1. Ba$_2$Rh$_3$Ge in #166: r2SCAN meta-GGA L* 78, CIE a* 1, b* 7, C* value in CIELAB color space 7
2. LaPt$_3$Ga$_4$ in #123: r2SCAN meta-GGA L* 78, CIE a* 10, b* 14, C* value in CIELAB color space 17
3. Al$_8$Si in #139: r2SCAN meta-GGA L* 95, CIE a* 0.00, b* -1, C* value in CIELAB color space 1
4. MnCoPtGa in #216: r2SCAN meta-GGA L* 74, CIE a* -10, b* 2, C* value in CIELAB color space 11
5. hexagonal Laves phase HoOs$_2$: r2SCAN meta-GGA L* 83, CIE a* 1, b* 4, C* value in CIELAB color space 5
6. Y$_2$Pt$_9$In in #123: r2SCAN meta-GGA L* 81, CIE a* -1, b* -5, C* value in CIELAB color space 5
7. La$_2$YHfP$_4$ in #10: r2SCAN meta-GGA L* 67, CIE a* -1, b* -1, C* value in CIELAB color space 2
8. TiPt$_2$Au in #59: r2SCAN meta-GGA L* 79, CIE a* 3, b* 0.00, C* value in CIELAB color space 3
9. Zr$_6$NiS$_2$ in #189: r2SCAN meta-GGA L* 80, CIE a* 0.00, b* 4, C* value in CIELAB color space 4
10. Sr$_4$Pd$_3$Ag in #25: r2SCAN meta-GGA L* 75, CIE a* 2, b* 4, C* value in CIELAB color space 5
11. Y$_3$Se$_4$ in #12: r2SCAN+rVV10 L* 45, CIE a* -2, b* -13, C* value in CIELAB color space 13
12. MgMoPt$_2$ in #123: r2SCAN meta-GGA L* 81, CIE a* 3, b* 2, C* value in CIELAB color space 3
13. YMg$_2$Ga$_3$ in #164: r2SCAN meta-GGA L* 84, CIE a* 2, b* -3, C* value in CIELAB color space 4
14. Pd5Ag2Sn in I4/mmm: r2SCAN meta-GGA L* 83, CIE a* 0.00, b* 5, C* value in CIELAB color space 5
15. VFe5 in P4/mmm: r2SCAN meta-GGA L* 78, CIE a* 3, b* 0.00, C* value in CIELAB color space 3
16. Ca$_2$Ir$_3$PdAs$_4$ in #115: r2SCAN meta-GGA L* 72, CIE a* 7, b* 7, C* value in CIELAB color space 10
17. Hf2Fe3Si in P63/mmc: r2SCAN meta-GGA L* 79, CIE a* 2, b* 1, C* value in CIELAB color space 2
18. Mg2Ni in I4/mmm: r2SCAN meta-GGA L* 80, CIE a* 1, b* -2, C* value in CIELAB color space 2
19. VB3 in Amm2: r2SCAN meta-GGA L* 77, CIE a* -1, b* 3, C* value in CIELAB color space 3
20. Y$_2$MnGaC in #123: r2SCAN meta-GGA L* 76, CIE a* -2, b* 1, C* value in CIELAB color space 3
21. BaLaRh$_2$N$_2$ in #115: r2SCAN meta-GGA L* 73, CIE a* -8, b* 0.00, C* value in CIELAB color space 8
22. C15 PrPt$_2$: r2SCAN meta-GGA L* 82, CIE a* -1, b* 3, C* value in CIELAB color space 4
23. Nb$_{14}$InSn in #65: r2SCAN meta-GGA L* 81, CIE a* 3, b* 5, C* value in CIELAB color space 6
24. La2YCu2Ga2 in R-3m: r2SCAN meta-GGA L* 83, CIE a* -1, b* 8, C* value in CIELAB color space 8